DFT results

amorphous Ti0.5Zr0.36Si0.14O2
functional: r2SCAN+rVV10
remark: a learned potential made the glass
Cahill-Watson-Pohl minimum thermal conductivity at T = 300 K: 1.1 W/m-K
glass-limit thermal conductivity from Cahill's formula for T ≫ ΘD: 1.3 W/m-K
longitudinal acoustic velocity: 6.19 km s⁻¹
vT: 3.25 km s⁻¹

amorphous Ti0.66Hf0.19Y0.15O1.925
functional: r2SCAN+rVV10
remark: a learned potential made the glass
Cahill-Watson-Pohl minimum thermal conductivity at T = 300 K: 1.1 W/m-K
glass-limit thermal conductivity from Cahill's formula for T ≫ ΘD: 1.3 W/m-K
longitudinal acoustic velocity: 5.98 km s⁻¹
vT: 3.07 km s⁻¹

amorphous Zr0.51Al0.3Y0.19O1.755
functional: r2SCAN+rVV10
remark: a learned potential made the glass
Cahill-Watson-Pohl minimum thermal conductivity at T = 300 K: 1.1 W/m-K
glass-limit thermal conductivity from Cahill's formula for T ≫ ΘD: 1.3 W/m-K
longitudinal acoustic velocity: 6.33 km s⁻¹
vT: 3.30 km s⁻¹

amorphous Si–H (58 at.% Si and 42 at.% H, mass density 1.776 g cm⁻³)
functional: r2SCAN+rVV10
remark: a learned potential made the glass
Cahill-Watson-Pohl minimum thermal conductivity at T = 300 K: 0.96 W/m-K
glass-limit thermal conductivity from Cahill's formula for T ≫ ΘD: 1.1 W/m-K
longitudinal acoustic velocity: 5.73 km s⁻¹
vT: 3.25 km s⁻¹

amorphous As31Ge24Se37Te8
functional: r2SCAN+rVV10
remark: a learned potential made the glass; its conductivities tend to be high
Cahill-Watson-Pohl minimum thermal conductivity at T = 300 K: 0.30 W/m-K
glass-limit thermal conductivity from Cahill's formula for T ≫ ΘD: 0.31 W/m-K
longitudinal acoustic velocity: 2.45 km s⁻¹
vT: 1.36 km s⁻¹

amorphous Ge50Sb5Se27Te18
functional: r2SCAN+rVV10
remark: a learned potential made the glass; its conductivities tend to be high
Cahill-Watson-Pohl minimum thermal conductivity at T = 300 K: 0.34 W/m-K
glass-limit thermal conductivity from Cahill's formula for T ≫ ΘD: 0.35 W/m-K
longitudinal acoustic velocity: 2.78 km s⁻¹
vT: 1.53 km s⁻¹

amorphous Si0.67P0.28K0.05O2.065
functional: r2SCAN+rVV10
remark: a learned potential made the glass; the cells have voids
Cahill-Watson-Pohl minimum thermal conductivity at T = 300 K: 0.96 W/m-K
glass-limit thermal conductivity from Cahill's formula for T ≫ ΘD: 1.1 W/m-K
longitudinal acoustic velocity: 5.34 km s⁻¹
vT: 3.08 km s⁻¹

amorphous Si0.87Al0.13OxNy (N/(N+O) = 0.87)
functional: r2SCAN+rVV10
remark: a learned potential made the glass
Cahill-Watson-Pohl minimum thermal conductivity at T = 300 K: 1.6 W/m-K
glass-limit thermal conductivity from Cahill's formula for T ≫ ΘD: 2.4 W/m-K
longitudinal acoustic velocity: 9.74 km s⁻¹
vT: 5.61 km s⁻¹

amorphous B54N46 (mass density 2.151 g cm⁻³)
functional: r2SCAN+rVV10
remark: a learned potential made the glass
Cahill-Watson-Pohl minimum thermal conductivity at T = 300 K: 1.7 W/m-K
glass-limit thermal conductivity from Cahill's formula for T ≫ ΘD: 2.7 W/m-K
longitudinal acoustic velocity: 10.3 km s⁻¹
vT: 5.86 km s⁻¹

amorphous Ta36Bi14Te50 oxide
functional: r2SCAN+rVV10
remark: a learned potential made the glass
Cahill-Watson-Pohl minimum thermal conductivity at T = 300 K: 0.62 W/m-K
glass-limit thermal conductivity from Cahill's formula for T ≫ ΘD: 0.66 W/m-K
longitudinal acoustic velocity: 3.36 km s⁻¹
vT: 1.91 km s⁻¹

amorphous Al51Mg49 oxide
functional: r2SCAN+rVV10
remark: a learned potential made the glass
Cahill-Watson-Pohl minimum thermal conductivity at T = 300 K: 1.4 W/m-K
glass-limit thermal conductivity from Cahill's formula for T ≫ ΘD: 1.8 W/m-K
longitudinal acoustic velocity: 7.63 km s⁻¹
vT: 4.22 km s⁻¹

amorphous Si0.78Al0.22OxNy (N/(N+O) = 0.64)
functional: r2SCAN+rVV10
remark: a learned potential made the glass
Cahill-Watson-Pohl minimum thermal conductivity at T = 300 K: 1.5 W/m-K
glass-limit thermal conductivity from Cahill's formula for T ≫ ΘD: 2.1 W/m-K
longitudinal acoustic velocity: 8.94 km s⁻¹
vT: 5.09 km s⁻¹

amorphous Si72Ca17Y11 oxynitride with 59% N
functional: r2SCAN+rVV10
remark: a learned potential made the glass
Cahill-Watson-Pohl minimum thermal conductivity at T = 300 K: 1.3 W/m-K
glass-limit thermal conductivity from Cahill's formula for T ≫ ΘD: 1.6 W/m-K
longitudinal acoustic velocity: 7.38 km s⁻¹
vT: 4.16 km s⁻¹

amorphous Si34Ge8Se58
functional: r2SCAN+rVV10
remark: a learned potential made the glass; its conductivities tend to be high
Cahill-Watson-Pohl minimum thermal conductivity at T = 300 K: 0.34 W/m-K
glass-limit thermal conductivity from Cahill's formula for T ≫ ΘD: 0.34 W/m-K
longitudinal acoustic velocity: 2.74 km s⁻¹
vT: 1.54 km s⁻¹

amorphous Al60Mg33Si7 oxide
functional: r2SCAN+rVV10
remark: a learned potential made the glass
Cahill-Watson-Pohl minimum thermal conductivity at T = 300 K: 1.4 W/m-K
glass-limit thermal conductivity from Cahill's formula for T ≫ ΘD: 1.8 W/m-K
longitudinal acoustic velocity: 7.45 km s⁻¹
vT: 4.18 km s⁻¹

amorphous Ge10Sb8Te82
functional: r2SCAN+rVV10
remark: a learned potential made the glass; its conductivities tend to be high
Cahill-Watson-Pohl minimum thermal conductivity at T = 300 K: 0.23 W/m-K
glass-limit thermal conductivity from Cahill's formula for T ≫ ΘD: 0.23 W/m-K
longitudinal acoustic velocity: 2.19 km s⁻¹
vT: 1.14 km s⁻¹

amorphous Si–N–H (59 at.% Si, 36 at.% N and 5 at.% H, mass density 2.569 g cm⁻³)
functional: r2SCAN+rVV10
remark: a learned potential made the glass
Cahill-Watson-Pohl minimum thermal conductivity at T = 300 K: 1.3 W/m-K
glass-limit thermal conductivity from Cahill's formula for T ≫ ΘD: 1.8 W/m-K
longitudinal acoustic velocity: 8.57 km s⁻¹
vT: 5.01 km s⁻¹

amorphous Ge5Se14Te81
functional: r2SCAN+rVV10
remark: a learned potential made the glass; its conductivities tend to be high
Cahill-Watson-Pohl minimum thermal conductivity at T = 300 K: 0.23 W/m-K
glass-limit thermal conductivity from Cahill's formula for T ≫ ΘD: 0.23 W/m-K
longitudinal acoustic velocity: 2.15 km s⁻¹
vT: 1.13 km s⁻¹

amorphous Zn0.74Si0.14In0.12O1.2
functional: r2SCAN+rVV10
remark: a learned potential made the glass
Cahill-Watson-Pohl minimum thermal conductivity at T = 300 K: 0.97 W/m-K
glass-limit thermal conductivity from Cahill's formula for T ≫ ΘD: 1.1 W/m-K
longitudinal acoustic velocity: 5.25 km s⁻¹
vT: 2.63 km s⁻¹

amorphous Si0.57Hf0.29Pb0.14O1.86
functional: r2SCAN+rVV10
remark: a learned potential made the glass
Cahill-Watson-Pohl minimum thermal conductivity at T = 300 K: 0.78 W/m-K
glass-limit thermal conductivity from Cahill's formula for T ≫ ΘD: 0.84 W/m-K
longitudinal acoustic velocity: 4.15 km s⁻¹
vT: 2.43 km s⁻¹

amorphous Sn80Ga20 oxide
functional: r2SCAN+rVV10
remark: a learned potential made the glass
Cahill-Watson-Pohl minimum thermal conductivity at T = 300 K: 0.98 W/m-K
glass-limit thermal conductivity from Cahill's formula for T ≫ ΘD: 1.1 W/m-K
longitudinal acoustic velocity: 5.32 km s⁻¹
vT: 2.72 km s⁻¹

amorphous B–N–H (68 at.% B, 5 at.% N and 27 at.% H, mass density 1.881 g cm⁻³)
functional: r2SCAN+rVV10
remark: a learned potential made the glass; the alloy has partly unmixed
Cahill-Watson-Pohl minimum thermal conductivity at T = 300 K: 1.9 W/m-K
glass-limit thermal conductivity from Cahill's formula for T ≫ ΘD: 3.4 W/m-K
longitudinal acoustic velocity: 10.5 km s⁻¹
vT: 6.38 km s⁻¹

amorphous Ge7Se55Te38
functional: r2SCAN+rVV10
remark: a learned potential made the glass; its conductivities tend to be high
Cahill-Watson-Pohl minimum thermal conductivity at T = 300 K: 0.23 W/m-K
glass-limit thermal conductivity from Cahill's formula for T ≫ ΘD: 0.23 W/m-K
longitudinal acoustic velocity: 2.07 km s⁻¹
vT: 1.12 km s⁻¹

amorphous Ge31Sb14Se55
functional: r2SCAN+rVV10
remark: a learned potential made the glass; its conductivities tend to be high
Cahill-Watson-Pohl minimum thermal conductivity at T = 300 K: 0.32 W/m-K
glass-limit thermal conductivity from Cahill's formula for T ≫ ΘD: 0.32 W/m-K
longitudinal acoustic velocity: 2.58 km s⁻¹
vT: 1.42 km s⁻¹